DFT results

Crystal & Case & Method & Remark & Result \\
\hline
HfO2(-111) (monoclinic, clean surface) & intact adsorbed SiHMe3, coverage 0.76 per nm² & r2SCAN on r2SCAN+rVV10 geometries & - & shift of the vacuum level by the adsorbate (relative to the adsorbate-free surface) -0.64 eV \\
bilayer of PtSSe (Se-Pt-S from the bottom) on H-MoTe2 in AbA AcB stacking & sites lettered from the bottom, anions in capitals, strained to a common lattice & r2SCAN+rVV10 & not checked against measurements & energy relative to AbA BaC stacking 83.27 meV per unit cell; interlayer spacing between the facing atomic planes 4.024 Å; electrostatic potential step (vacuum above minus below) -789.2 mV \\